Calculated properties

BaSiO3 in P212121, electrons / HSE06 with spin–orbit coupling / max. power factor/τ (T = 300 K) 2.7 ×10¹⁰ W/(m K² s) / max. power factor/τ (T = 600 K) 7.7 ×10¹⁰ W/(m K² s) / max. power factor/τ (T = 900 K) 14 ×10¹⁰ W/(m K² s)
Sr3Al2TiO9 in No. 164 / r²SCAN / root mean square atomic displacement (Sr, ∥ c, 298 K) 0.075 Å / u_rms,⊥c(Sr, 298 K) 0.075 Å / root mean square atomic displacement (Al, ∥ c, 298 K) 0.059 Å / u_rms,⊥c(Al, 298 K) 0.060 Å / root mean square atomic displacement (Ti, ∥ c, 298 K) 0.064 Å / u_rms,⊥c(Ti, 298 K) 0.066 Å
Ca2TeO5 in No. 15 / r²SCAN / Ca root mean square displacement (1D RMSD) at 298 K 0.079 Å / Te root mean square displacement (1D RMSD) at 298 K 0.055 Å / O root mean square displacement (1D RMSD) at 298 K 0.086 Å
Bi6HfO8(PO4)2 in No. 5 / r²SCAN / largest linear electro-optic coefficient 4.36 pm/V / largest EO figure of merit n³r 45.5 pm/V / maximum electro-optic figure of merit n³r/ε (ε along the field) 1.18 pm/V